First-principles data

HSE06 run on β-Si3N4 (space group P63/m), Ge on N's site, on the N site with 3 Si neighbours at a mean 1.74 Å, net spin 1 μB at charge 0 and 0 μB at charge -1, in a metastable form at charge 0 (remark: one charge is never the lowest (negative U); it has rearranged away from the named sites; the carrier changes its orbital on the way; one vibration describes it poorly; such barriers missed their lab check, and real ones can be far lower) finished: classical capture barrier from the configuration-coordinate curves (electron capture at charge 0) = 1.51 eV, Marcus capture barrier (electron capture at charge 0) = 0.91 eV
DD-r²SCAN run on m-HfO2, Cu substitutional on Hf (Cu_Hf), total spin moment of 2 μB in the -1 charge state and 1 μB in the -2 charge state, with a metastable structure in the -1 charge state (remark: the host also self-traps holes; from an extrapolated curve; such barriers missed their lab check, and real ones can be far lower) finished: classical capture barrier from the configuration-coordinate curves (hole capture at charge -2) = 0.07 eV